Simulation summary

1. CaCu5-type lanthanum pentanickel: r2SCAN with spin–orbit coupling lanthanum orbital moment m_orb for S ∥ a -0.007 Bohr magnetons